Computed values

H-terminated diamond(001)/TaRu interface by DFT (r2SCAN) → interface energy E_int 2.12 J/m2
TiSi2(111) [Fddd]/hexagonal LaBr3(10-10) by r2SCAN+rVV10 with HSE06 band edges (remark: this method failed a lab check: a barrier's change between two metals on one substrate) → n-type barrier height 1.48 eV, p-type barrier height 2.93 eV
Pbam Ru5Si3(010) on I4/mmm Sr2TiO4(001) by r2SCAN+rVV10 → minimum distance across the interface d_min 1.71 angstrom, interface dipole (ID) 3.07 eV
InGaAs2(001)/Au3Cu interface by DFT (r2SCAN) → interface energy E_int 0.56 J/m2